First-principles data

1. alpha-GaN, complex of a missing Ga atom and substitutional Mn on the Ga site (v_Ga–Mn_Ga), charge 0, spin 5/2, about Cs symmetry, nucleus: Ga with 4 N at 1.93 to 1.95 Å, 4.51 Å from the atom with the most spin, mean of 2 alike: PBEsol on HSE06 geometries (remark: may be spin-contaminated; not a gapped ground state in this method; the isotropic part lacks core polarization) isotropic ⁶⁹Ga hyperfine coupling a -16.2 MHz, axial ⁶⁹Ga hyperfine coupling b (A∥ = a + 2b) -0.30 MHz
2. gaseous Ru(cod)(CO), name: carbonyl(1,5-cyclooctadiene)ruthenium: G0W0@ωB97X-D3(BJ)//ωB97X-D3(BJ) (remark: not checked against measurements) binding energy of occupied level 25 (counted from the highest, with levels of like energy grouped) 25.7 eV, binding energy of occupied level 26 (counted from the highest, with levels of like energy grouped) 33.6 eV
3. beta-Ga₂O₃ in C2/m, #12, complex of substitutional Zr on the Ga site and substitutional C on the O site (Zr_Ga–C_O), ground-state configuration in each charge state: DD-r²SCAN (remark: the pair may not be bound; its two charges lie on unlike sites or axes; not checked against measurements) transition level above valence band (+1/-1) 3.97 eV, pressure coefficient of the transition level's height above the valence band (+1/-1) 18 meV/GPa, pressure coefficient of the transition level's depth below the conduction band (+1/-1) 26 meV/GPa
4. rutile TiO2 in P42/mnm, Pt on Ti's site, charge +1, spin 1/2, about C1 symmetry, nucleus: O with 1 Pt at 1.97 Å and 2 Ti at 1.97 to 1.99 Å, 3.87 Å from the atom with the most spin: PBEsol on HSE06 geometries isotropic ¹⁷O hyperfine coupling a -3.04 MHz, axial ¹⁷O hyperfine coupling b (A∥ = a + 2b) -17.4 MHz, quadrupole coupling eQVzz/h of ¹⁷O -4.86 MHz, net spin on the atom (in its Voronoi cell) 0.107 electrons
5. bulk ZnTe (F-43m) in which N substitutes for 6.25% of the Te (N_N = 1.1×10²¹ cm⁻³), ordered neutral dopants, r2SCAN+rVV10 lattice parameters of the pristine host, spin-orbit coupling neglected: DFT (r2SCAN) (remark: not checked against measurements) band velocity relative to the undoped band's (corrected for the array's band folding, at the Fermi surface) 0.93, spectral weight kept by the unfolded band (at the Fermi surface) 83 %, share of the band on N (at the Fermi surface) 1.4 %, share of the band on the replaced atom before doping (at the Fermi surface) 5.2 %
6. β-Ga₂O₃ (C2/m) with 5.56% I occupancy of the O sublattice (N_I = 3.2×10²¹ cm⁻³), neutral-dopant supercell, site adjacent to 3 Ga atoms (1 on tetrahedral sites), cell held at the pristine r2SCAN lattice, spin-orbit coupling omitted: HSE06 on r²SCAN geometries (remark: this method missed its lab check) rise of the absorption edge (undoped host with as many electrons in rigid bands) 1.958 eV, optical effective mass (undoped host with as many electrons in rigid bands) 0.564 m_e, unscreened plasma energy (undoped host with as many electrons in rigid bands) 2.78 eV
7. Cl/Al(111) at a coverage of 14.5 atoms/nm², recoil ejection of AlCl from the surface, kick along the outward normal to the group fragment of 1 Al and 1 Cl as a whole with ligands that it shared with its neighbours, which has 8 Al-Al and 1 Cl-Al bonds to the surface and whose Al lies 5.68 Å below the highest atom, 0.83 nm² cell at 0 K, one trajectory after a recoil of 11.31 eV, the departing fragment being the kicked atoms with any ligands that hung on them, less any that have broken away: r²SCAN molecular dynamics greatest force pulling the departing fragment back 6.26 eV/Å, rise of the departing fragment at the greatest force 1.78 Å
8. sphalerite-type GaN with Li and Hf occupying 8.33% and 16.7% of the cation sublattice, respectively, relaxed lattice parameters and positions (zero stress), one Ga₃₆Hf₈Li₄N₄₈ SQS, no configurational averaging: r²SCAN+rVV10 mean Bader charge of Ga 1.63 e, mean Bader charge of Li 0.88 e, mean Bader charge of Hf 2.30 e, mean Bader charge of N -1.68 e
9. HfO₂(001) (monoclinic, hydroxylated, 7.6 bridging OH/nm²), band of the bend of OH bonded to two Hf (the 3rd highest in wavenumber of 3 such; 4 modes per cell), A_cell = 1.1 nm²: DFT (PBEsol) (remark: such values missed their lab check in r2SCAN+rVV10; less sure, as it couples to atoms that were held) harmonic wavenumber (intensity-weighted mean) 642 cm-1
10. Zr in P6₃/mmc, #194, C interstitial migration, highest TS for 2D diffusion in the (001) plane, C coordination: 6 Zr: DFT (r2SCAN) vibrational energy ħω of C in the fixed host (lower of two modes across the path) 51 meV, vibrational energy ħω of C in the fixed host (higher of two modes across the path) 74 meV
11. N on C's site with added H near the interface of nitrided SiO2 on the polar faces of 4H-SiC, Si-face 4H-SiC(0001)/nitrided SiO₂ interface 1, 1.4 Å on the 4H-SiC side: DFT (r2SCAN) (remark: one site in one model; its depth differs with its charge; not checked against measurements) binding energy (positive if bound) relative to interstitial H 4.9 Å into the 4H-SiC (Fermi level at the VBM of 4H-SiC) 1.48 eV, binding energy (positive if bound) relative to interstitial H 4.9 Å into the 4H-SiC (Fermi level at mid-gap of 4H-SiC) 1.48 eV
12. W on a Ni site at the Σ9 (221)[11̄0] symmetric tilt grain boundary of CsCl-structured NiAl, areal solute density 1/0.74 nm⁻²: RPBE (remark: not checked against measurements; the cut leaves faces that lie above the crystal's plain ones) Rice-Wang change in the work of separation per solute atom (negative if embrittling) (solute left where the cleavage finds it) 0.93 eV
13. C₂H₆* → 2 CH₃* on W(110): RPBE//rev-vdW-DF2 (remark: only an estimate, as no saddle converged; the reactant is unbound in this method, so this means little) activation barrier from the adsorbed reactant 1.49 eV
14. FeF3(01-12) at its fivefold site, reaction FeCl* + 2 F* → Fe vacancy + FeF2Cl(g) at a top Fe atom (originally bonded to 5 F), 1.33 nm² cell: ωB97M-V//r²SCAN+rVV10 (remark: not checked against measurements; a state may be metastable) desorption energy of the etch product 4.73 eV
15. amorphous multicomponent oxide with In, Ga and Zn cations in a mole ratio of 2:1:1, Ga atom (bonded to 4 O; to 5 O without the defect; 2.20 Å from the defect) at an O vacancy holding one H (charge +1; as H on metal; the missing O was bonded to 1 In and 2 Ga; nearest metals Ga at 1.7 Å, Ga at 2.2 Å, In at 2.3 Å, In at 3.0 Å and Zn at 3.4 Å): DFT (r2SCAN) (remark: not checked against measurements; a learned potential made the glass; without the cell's charged background, about 0.2 eV higher per unit of positive charge; with the core hole its sign may differ) initial-state Ga 1s binding-energy shift (relative to its element's mean in the defect-free film) -0.05 eV, initial-state Ga 1s binding-energy shift (relative to the same atom without the defect) 0.25 eV
16. bare θ-TaN(0001), Ta-terminated, etch step CH3F(g) → CH3 (on 3 Ta) + F (on 3 Ta) (CH3F breaking its C-F bond), A = 0.89 nm² per surface cell: r²SCAN+rVV10 (remark: not checked against measurements; its electronic state is in doubt; the surface is metastable, as it has a lower form) adsorption energy before reaction (negative if bound) -0.53 eV, reaction energy (from the separated reactants to the product) -4.89 eV
17. a-ZrF₄, reaction Zr(OCH3)3* + F* → Zr vacancy + ZrF(OCH3)3(g) at a top Zr atom (originally bonded to 6 F), A = 1.39 nm² per surface cell: r²SCAN+rVV10 (remark: not checked against measurements; a state may be metastable; one site of one small amorphous model) desorption energy of the etch product 3.79 eV
18. amorphous In-Ga-Zn oxide (In:Ga:Zn = 4:1:1), O atom (bonded to 4 In; 3.29 Å from the defect) at interstitial H (charge -1; as a hydroxyl; nearest metals In at 2.6 Å, In at 2.7 Å, In at 2.7 Å, In at 3.0 Å and In at 3.1 Å): DFT (r2SCAN) (remark: such values missed their lab check; a learned potential made the glass; it may ionize in a larger cell; metals trap two of the electrons, and in HSE06 such forms are almost never as stable as charge +1; the sign means little, as η is near 1) quadrupole coupling C_Q of ¹⁷O 2.39 MHz, field-gradient asymmetry η 0.94
19. short-circuited TiN(111)/Al₀.₆₇Sc₀.₃₃N(0001)/TiN(111) capacitor with a wurtzite film and Ti-terminated electrodes, 8 cation layers, zigzag-chain ordered alloy, rock-salt TiN lattice-matched to the film, abrupt monodomain, interfacial electrode metal plane at the top interface substituted by W, polarization directed away from the top interface: r²SCAN+rVV10 (remark: not checked against measurements; the electrode is strained by up to 5.6%; an electrode reconstructed) out-of-plane polarization in the film's middle as a share of the bulk's 105 %
20. adsorbed SiH₂Cl₂ → adsorbed SiHCl₂ + adsorbed H on Co/Si-terminated CoSi(100) bearing 3.2 Me-amd ligands per nm², 1.56 nm² cell, Me-amd: N,N'-dimethylacetamidinate: harmonic transition-state theory on RPBE//rev-vdW-DF2 (remark: the layer rearranges into a lower form than its reference; the layer has a lower arrangement that the search missed; only an estimate, as no saddle converged) log10 of the backward rate constant in s⁻¹ (300 °C, per site at unit coverages) 7.6
21. bare Cu(111), Cd atom (in CH3Cd; bonded to C, and to 3 Cu of the surface) of reacted CdMe2 (split into CH3Cd (on Cu) and CH3 (on Cu)), coverage 1.14 per nm²: r²SCAN on r²SCAN+rVV10 geometries (remark: other products may be lower) Bader charge of Cd (ground state) 0.49 e, Bader charge of Cd (with the core hole, counting its charge) 0.76 e, adsorbate's gain of Bader electrons with the core hole (which overstates the charge transfer) 0.78
22. IrSi in Pnma, #62, interstitial Cl atom (Clᵢ), ground-state configuration, 1 Si and 3 Ir around Cl, matrix Si forced out of lattice positions: DFT (r2SCAN) Bader charge of Cl -0.64 e, Bader volume of Cl 14.2 Å³
23. aqueous cleavage of the Ge-Si bond of Ge(OH)2-Si on an edge of a ten-atom cage cut from silicon and capped with H, as on a (100) face, with Si elsewhere (a cluster model of SiGe) by F⁻, with 3 extra explicit water molecules and 1 M etchant, via an associative route: LC-ωPBE-D3(BJ)/SMD//B3LYP-D4 (remark: this method missed its lab check; the change with temperature is unreliable; ωB97M-V's barriers for Ge and SiGe are far above those from measured etch rates) log10 of the Eyring rate per bond in s⁻¹ (80 °C, 1 mol/L of etchant) -9.2
24. monoclinic P21/c HfO₂ (001) film sandwiched between short-circuited Pt(110) electrodes, 8 cation planes thick, clamped to the polar phase's lattice, twofold axis a along the polar phase's long axis, fcc Pt strained to fit the film, abrupt single-domain model, planes counted from an interface, mean of both sides: r²SCAN+rVV10 (remark: not checked against measurements; the electrode is strained by up to 6.2%; an electrode reconstructed) mean cation Bader charge in cation plane 1 2.53 e, mean cation Bader charge in cation plane 2 2.64 e, mean cation Bader charge in cation plane 3 2.64 e, mean cation Bader charge in cation plane 4 2.64 e
25. a bilayer of GaSe-type Ga2SSe (S-Ga-Ga-Se from the bottom) on HfS2 sliding from AbC AccA to AbC BaaB stacking, sites lettered from the bottom, anions in capitals, strained to a common lattice: rev-vdW-DF2 (remark: not checked against measurements) lattice constant 3.654 Å, change in the electrostatic potential step (vacuum above minus below) -50.7 mV, switchable 2D polarization (half the magnitude of the change in the vertical dipole per area) 0.224 pC/m
26. baddeleyite (O₂Zr), substitutional Ti on the Zr site (Ti_Zr), total magnetic moment 2 μB for q = +2 and 1 μB for q = +1: DD-r²SCAN (remark: the same atoms are lower as another defect; from an extrapolated curve; such values missed their lab check) relaxation energy (charge +2, from the geometry of charge +1) 1.12 eV, Huang Rhys factor (charge +2, from the geometry of charge +1) 28
27. amorphous SiBCN (hydrogen content 8 at.%, cell composition Si₂₈B₂₄N₅₄C₈H₁₀), reaction B-N + HBr → B-Br + H-N of one molecule with one B-N bond, for one 1.44 Å bond taken as typical, between an attacked B with 2 N and 1 C nearest neighbours and a leaving N with 2 B and 1 Si at 98° and 129° to the bond: PBE0-D3(BJ) on r²SCAN+rVV10 geometries (remark: the glass is a bond-switching model; this glass's gap and easiest reactions may be those of defects) calculated gap of the cell at Γ (before the molecule comes) 3.82 eV, calculated gap of the cell at Γ (with the molecule beside it, before it reacts) 4.37 eV
28. isolated Pt atom on suspended defect-free single-layer 2H-WSe₂, strained 2% biaxially in tension: RPBE on r²SCAN+rVV10 geometries (remark: not checked against measurements; the top is a crossing of two electronic states) barrier to pass through the sheet from where it lands 2.12 eV
29. gaseous CrOCl4, name: tetrachlorooxochromium: ωB97M-V//ωB97X-D3(BJ) (remark: spin-contaminated) Cl 3p share of the orbital emptied by vertical ionization 99 %, root-mean-square radius of the orbital emptied by vertical ionization 2.1 Å
30. a layer of atomic H on the Si-terminated C49-TiSi2(021) surface, axes a < c < b, 9.8 H atoms/nm²: BEEF-vdW on rescaled rev-vdW-DF2 geometries (remark: the same calculation in rev-vdW-DF2 missed its lab check on pure metals; the real surface would probably be partly covered by its own adatoms) mean adsorption energy per H atom (H taken from gaseous ½ H2, negative if exothermic) -0.13 eV
31. reaction ScCp2Cl* → ScCpCl* + (Cp)* on Al/Sc-terminated Al3Sc(111) precovered with 10.3 Sc per nm², lateral cell area: 2.03 nm²: rev-vdW-DF2 (remark: this method missed its lab check on clean surfaces' barriers; the program warned about an electronic state; DFT didn't follow the whole path; it binds differently on the clean surface; the clean surface's value is doubtful) energy of the transition state less that on the clean surface, both relative to the gas -1.74 eV
32. O vacancy near the interfaces of ZrO₂ over SiO₂ on Si(001), located 0.1 Å into the amorphous ZrO₂ film from interface 3, the second SiO₂/ZrO₂ interface, bonded to 1 Si atoms and 2 Zr atoms: TASK (remark: one site in one model; a lower structure may be missing; the same calculation in HSE06 missed its lab check) transition level above valence band of Si (+2/0) 0.08 eV